Computed values

Within transition-state theory on ωB97M-V//r2SCAN+rVV10, the etch step (*Si)2(*SiH)SiF + HF(g) + NH3(g) → (*Si)(*SiH)SiF2 + *SiH + NH3(g) (HF breaking the Si-Si back bond, with NH3 as the proton's relay) on (2×1)-reconstructed Si(100) carrying one H on every dimer atom (1.18 nm² cell) (remark: r2SCAN+rVV10 missed its lab check on barriers) is found to have a log10 of the rate constant (s⁻¹) from the adsorbed state at 25 °C of -2.6, a log10 of the rate constant (s⁻¹) from the adsorbed state at 250 °C of 3.9 and a log10 of the rate constant (s⁻¹) from the adsorbed state at 600 °C of 7.3.